Crystal & Case & Theory & Remark & Result \\
\hline
Si(100)-(2×1) with F-saturated dimers (1 F on each dimer Si) & one impact of a neutral 35 eV Ar atom, incident along the normal, aimed at a point 0.1 Å from the highest Si atom, on a line that passes 0.59 Å from F 1.5 Å above the top and 0.10 Å from Si at the top, slab at 0 K, depths below the host's highest atom, negative above it & r2SCAN molecular dynamics & one trajectory, not a mean & projectile depth after 1 fs -4.69 Å; projectile depth after 6 fs -4.04 Å; projectile depth after 11 fs -3.39 Å; projectile depth after 16.4 fs -2.75 Å; projectile depth after 19 fs -2.50 Å; projectile depth after 23.9 fs -2.15 Å \\
clean (111)-oriented platinum surface & one impact of a neutral 4 eV Xe atom, incidence angle 45° from the surface normal, impact parameters 1.61 and 1.20 Å to two top-layer Pt atoms, slab at 0 K, depth measured from the topmost host atom, positive inward & r2SCAN molecular dynamics & one trajectory, not a mean & projectile depth after 136.8 fs -2.13 Å; projectile depth after 172.8 fs -2.08 Å; projectile depth after 244.8 fs -2.52 Å; projectile depth after 316.8 fs -3.23 Å; projectile depth after 388.8 fs -3.96 Å; projectile depth after 460.8 fs -4.66 Å \\